[r²SCAN] a-InGaZnO (In:Ga:Zn = 3:1:1), Ga atom (bonded to 5 O; to 4 O without the defect; 3.80 Å from the defect) at an O vacancy (charge +2; the missing O was bonded to 2 In and 1 Zn; nearest metals In at 2.6 Å, In at 2.6 Å, Zn at 2.9 Å, Ga at 3.1 Å and In at 3.5 Å) (remark: such values missed their lab check; a learned potential made the glass; includes a lasting rearrangement of the glass): ⁷¹Ga quadrupole coupling C_Q (eQV_zz/h) = 16.2 MHz, η_Q = 0.72
[binary-encounter-Bethe (BEB) theory on Hartree-Fock orbitals with an ωB97M-V threshold] gaseous As(NMe2)3, name: tris(dimethylamino)arsine (remark: not checked against measurements): maximum of the total ionization cross section σ_ion(E) for electron collisions = 26.8 Å², E(σ_max) for electron-impact ionization = 74 eV
[r2SCAN-D4//ωB97X-D3(BJ)] gaseous F2, name: fluorine (remark: this method's mean absolute error is over its lab check's limit): vertical ionization potential = 15.44 eV
[binary-encounter-Bethe (BEB) theory on Hartree-Fock orbitals with an ωB97M-V threshold] gaseous SiH2ClBr, name: bromochlorosilane (remark: not checked against measurements): total cross section for ionization by electron impact at 12 eV = 0.273 Å², total cross section for ionization by electron impact at 15 eV = 1.53 Å², total cross section for ionization by electron impact at 20 eV = 4.30 Å², total cross section for ionization by electron impact at 30 eV = 7.85 Å², total cross section for ionization by electron impact at 50 eV = 10.4 Å², total cross section for ionization by electron impact at 70 eV = 10.6 Å²
[PBEsol on r2SCAN geometries] CoSi2 (Fm-3m), Mo migration by the vacancy mechanism, on Co's site, paired with a vacancy of Co (remark: the same calculation in r2SCAN missed its lab check; a structure wasn't relaxed in its final electronic state; an upper bound): activation energy of diffusion at a fixed vacancy concentration = 1.50 eV
[ωB97M-V//PBE0-D3(BJ)] the gas-phase reaction ZrCl3(OiPr) → ZrCl2(OiPr) + Cl (remark: not checked against measurements): bond dissociation energy at 298 K (as an enthalpy) = 486.3 kJ mol⁻¹, Gibbs free energy of reaction at 298 K and 1 bar = 445 kJ mol⁻¹, Gibbs free energy of reaction at 500 K and 1 bar = 416 kJ mol⁻¹, Gibbs free energy of reaction at 700 K and 1 bar = 387 kJ mol⁻¹
[r²SCAN] Ru at the coincidence interface of Cu(111) with Ta-terminated WC-type TaN(0001), substituting for Cu 1.1 Å from the interface plane, one solute atom per 0.66 nm², matched at 4:3 surface cells, rotated by 30°, TaN strained by -0.6% and -0.6% (remark: not checked against measurements; an idealized interface, with no sites tried inside the TaN): impurity segregation energy with respect to the substitutional position in bulk Cu (negative = attractive) = -0.53 eV
[rev-vdW-DF2] bare (101) surface of anatase TiO2, ordered monolayer of the thiol C12H10S (R-SH → RS* + H*, R = biphenyl-4-yl, H* on a surface anion) (remark: this kind of calculation missed its lab check; at one density or more, protons moved, so the layer isn't quite the equation's product): grafting density σ with minimum energy per molecule (σ = 2.58, 3.45 or 5.17) = 2.58 molecules/nm²
[r²SCAN] vacant surface lattice site on (100)-oriented fcc Cu, bigger slab supercell, 175 atomic sites, without reconstruction (remark: this method missed its lab check on pure metals' adatoms): activation energy for migration = 0.48 eV
[optB88-vdW//rev-vdW-DF2] the reaction CH4* → CH3* + H* on Al-terminated θ-CuAl2(001) (remark: not checked against measurements): energy change of the surface reaction, each species adsorbed on its own = 0.13 eV
[r²SCAN] monoclinic zirconium oxide (P21/c, monoclinic), Mn-on-Zr substitution (Mn_Zr): on-site magnetic moment of Mn in the +1 charge state, integrated over the PAW sphere = 2.86 μB, on-site magnetic moment of Mn in the 0 charge state, integrated over the PAW sphere = 2.93 μB, on-site magnetic moment of Mn in the -1 charge state, integrated over the PAW sphere = 3.74 μB, on-site magnetic moment of Mn in the -2 charge state, integrated over the PAW sphere = 4.51 μB
[HSE06 on r2SCAN geometries] a-InGaZnO (In:Ga:Zn = 2:1:1), O atom (bonded to 2 In and 1 Ga; 3.74 Å from the defect) at an O vacancy (charge 0; the missing O was bonded to 4 In; nearest metals In at 1.7 Å, In at 1.9 Å, In at 2.4 Å, In at 2.7 Å and In at 3.6 Å) (remark: such values missed their lab check; a learned potential made the glass): ¹⁷O NMR quadrupolar coupling parameter C_Q = 4.05 MHz
[HSE] near-interface oxygen vacancy in a-La2O3/a-SiO2, 0.5 Å into the amorphous La2O3 from interface 1, total charge 0, reaction: the O vacancy + H2 → 2 H on its cations (remark: one path at one site in one model; not checked against measurements): formation energy of the initial state from the neutral site and gas-phase H2 = 0.48 eV, transition-state energy relative to the isolated neutral site and gas-phase H2 = 0.66 eV, energy of the final state with respect to the neutral site plus free H2 = -0.36 eV
[RPBE//r2SCAN+rVV10] rearranged form of amorphous InGaZnO4 with OH, after replacing 0.9 OH per nm² by Br, reaction OH(surface) + 1/2 Br2(g) → Br(surface) + 1/2 O2(g) + 1/2 H2(g), 1.16 nm² cell (remark: not checked against measurements; one patch of a glass that a learned potential made): mean reaction energy between zero coverage and this coverage = 0.78 eV
[r²SCAN] interstitially incorporated Al in amorphous Al2O3, averaged over the lowest-energy site in each cell (remark: not checked against measurements; a learned potential made the glass; a charge between them is left out, as it didn't stay on the guest): (3+/1+) thermodynamic transition level above the valence band edge = 3.14 eV
[r2SCAN+rVV10] HfCl4 on the pristine trigonal α-quartz SiO2 (0001) surface closed by siloxane bridges, intact molecule, surface coverage 0.70 nm^-2: d_min(Hf_ads···O_surf), nonbonded = 3.59 Å, largest adsorption-induced change in Hf-Cl bond length = 0.005 Å
[optB88-vdW//rev-vdW-DF2] dissociation of adsorbed HCN into CH* and N* on Al-terminated Al3Ta(110) (remark: the same calculation in rev-vdW-DF2 missed its lab check): activation barrier relative to the adsorbed reactant = 0.56 eV, TS energy vs. gas-phase reactant = -0.75 eV
[GGA-PBEsol] NH2/NH-terminated β-Si3N4(0001) (6.0 NH2 nm⁻², 6.0 NH nm⁻²), band of the scissor of NH2 bonded to two Si (one mode per cell) at the reacting site before the step N-MoF5* + NH3 → N-MoF4(NH2)* + HF (earlier: MoF6 binds at N-H and loses F as HF; one surface proton had also moved), cell area 1.5 nm² (remark: not checked against measurements; rough, from few k-points): integrated IR absorption intensity per cell, summed over both in-plane polarisations = 110 km/mol
[DD-PBE0 on HSE06 geometries] α-Al2O3 (R-3c), Zr on Al's site, charge 0, spin 1/2, about C1 symmetry, nucleus: Zr with 6 O at 1.99 to 2.19 Å, part of the defect and with the most spin (remark: hardly checked against measurements for such a metal; much of the isotropic part may be the PAW potential's error; the isotropic part is numerically unsure by about 3 MHz; the orbital term is left out, and may be large; the isotropic part lacks core polarization): a_iso(⁹¹Zr) = 169 MHz
[B2GP-PLYP-D3(BJ)//ωB97X-D3(BJ)] gas-phase dissociative ionization e⁻ + HfCpCl3 → HfCl3⁺ + Cp + 2 e⁻ (remark: not checked against measurements): thermochemical threshold E_th(0 K) = 12.45 eV
[rev-vdW-DF2] SiH3N(C(CH3)(NCH(CH3)2))(CH(CH3)2) adsorbed at the CoSi(100) facet with mixed cobalt and silicon termination (remark: some starts fell apart, so it may be short-lived): ΔZPE_ads = 0.01 eV, net Bader charge of the adsorbate = -0.20 e, work-function difference between the surface with and without the adsorbate, one adsorbate per 1.56 nm² = -1.06 eV, highest adsorbate normal-mode frequency (harmonic approximation) = 3094 cm⁻¹
[ωB97M-V/SMD//B3LYP-D4] process HF + SiF(OH)(OSiH3)2 → SiH3(OH) + SiF2(OH)(OSiH3) in the aqueous phase, pure water as a continuum only, non-dissociated solutes at 1 mol/L (remark: checked against only a few measurements; the continuum hydrates HF too weakly): Gibbs free energy change for the reaction at 25 °C = -22.4 kJ mol⁻¹, electronic energy of reaction = -17.9 kJ mol⁻¹
[PBE0-D3(BJ)//ωB97X-D3(BJ)] the gas-phase dissociative electron attachment e⁻ + SiF4(py) → SiF3(py)⁻ (as loosely held pieces) + F, py: pyridine (remark: not checked against measurements): thermochemical threshold E_th(0 K) = 4.43 eV
[r2SCAN + T-matrix and Boltzmann transport] 4H-carborundum (P63mc, hexagonal), Li interstitial defect (Li_i), 4H structure, charge state +1, orientationally averaged, electron-phonon scattering not included (remark: this method missed its lab check on dopants that give free carriers; the defect's scattering is probably a little low): critical defect concentration for a 10% drop in κ_L at room temperature = 4.5e+19 per cm³, critical defect concentration for a 50% drop in κ_L at room temperature = 9.6e+20 per cm³